Simulation summary

With HSE06+rVV10 on r²SCAN+rVV10 geometries, we obtain for one Ca atom on free-standing monolayer 1T-TiS2 with one S vacancy in the upper face (remark: not checked against measurements) a barrier to pass through the sheet from where it lands (from above) of 1.84 eV and a barrier to pass through the sheet from where it lands (from below) of 2.38 eV. With r²SCAN+rVV10, we obtain for Cs single atom + V_S(top) in free-standing 1T-TiS2 monolayer (remark: not checked against measurements) a barrier to pass through the sheet from where it lands (from above) of 6.50 eV and a barrier to pass through the sheet from where it lands (from below) of 6.38 eV. Calculations on one Ca atom on free-standing monolayer 1T-PtSe2 with two Se vacancies, one in each face and as close as they can be with RPBE on r²SCAN+rVV10 geometries (remark: not checked against measurements; leaving the opening costs more) yield a barrier to pass through the sheet from where it lands of 1.52 eV. With RPBE on r²SCAN+rVV10 geometries, we obtain for one Cd atom on a substrate-free GaSe single layer with an isolated Se vacancy in the uppermost Se plane (remark: not checked against measurements) a barrier to pass through the sheet from where it lands (from above) of 1.65 eV and a barrier to pass through the sheet from where it lands (from below) of 1.61 eV.